Task: estimate the PET-MAD-S 1.6 (machine-learned potential) result for AlRuTaTi (Pmmm) (remark: doubtful: it relaxed to a cell whose proportions differ from the given one's by over 8%).
Answer: formation energy from the elements -0.41 eV/atom

Q: What does PBEsol give for Pb2MgS2Se (Immm) (remark: without LO-TO splitting)?
A: The top zone-centre optical mode is 215 cm-1.

Task: estimate the r²SCAN result for PbIn2Br2I2 (C2/m) ((100) biaxial strain, ε = +2.4%).
Answer: maximum first-shell bond length around lead 3.233 Å and ε_zz (z normal to the (100) plane) -2.311 %

Task: estimate the PBEsol result for Al2Sr2Si2P3N3 (P1).
Answer: effective mass of electrons 0.46 mₑ